Simulation summary

Formula, System, Method, Remark, Result
sublimation Al2(C8H15N2)2(Et)4(s) → Al2(C8H15N2)2(Et)4(g) (C8H15N2 has SMILES CCC(C)N=C1CCC[N-]1), "molecular crystal, space group P21/c, 2 formula units per primitive cell", r2SCAN+rVV10//rev-vdW-DF2, the same calculation in rev-vdW-DF2 missed its lab check on differences between like compounds, "sublimation energy at 0 K without ZPE 167.6 kJ mol⁻¹; sublimation enthalpy at 298 K, estimated as the static lattice energy magnitude minus 2RT 162.7 kJ mol⁻¹"
solid C14H36N8Si (SMILES CN(C)C(=N[Si](N=C(N(C)C)N(C)C)(N(C)C)N(C)C)N(C)C), "molecular crystal, space group P21/c, 4 formula units per primitive cell, hypothetical packing copied from the Ge analogue", r2SCAN+rVV10//rev-vdW-DF2, the same calculation in rev-vdW-DF2 missed its lab check on differences between like compounds, "sublimation energy at 0 K without ZPE 140.0 kJ mol⁻¹; sublimation enthalpy at 298 K, estimated as the static lattice energy magnitude minus 2RT 135.1 kJ mol⁻¹"
sublimation Al(C7H18N2)H3(s) → Al(C7H18N2)H3(g) (C7H18N2 has SMILES CN(C)CCCN(C)C), "chain structure, space group Pbca, 8 formula units per primitive cell", rev-vdW-DF2, this method missed its lab check on differences between like compounds; this functional's sublimation energies depend on the pseudopotentials, "sublimation energy at 0 K without ZPE 126.1 kJ mol⁻¹; sublimation enthalpy at 298 K, estimated as the static lattice energy magnitude minus 2RT 121.2 kJ mol⁻¹"
solid Mo(C5Me5)(CH2SiMe3)O2 (CH2SiMe3 has SMILES C[Si](C)(C)[CH2-]), "molecular crystal, space group Pnma, 4 formula units per primitive cell, hypothetical packing copied from the W analogue", r2SCAN-D4//rev-vdW-DF2, the same calculation in rev-vdW-DF2 missed its lab check on differences between like compounds, "sublimation energy at 0 K without ZPE 113.1 kJ mol⁻¹; sublimation enthalpy at 298 K, estimated as the static lattice energy magnitude minus 2RT 108.2 kJ mol⁻¹; D4 term of the sublimation energy excluding zero-point and thermal effects 71.3 kJ mol⁻¹"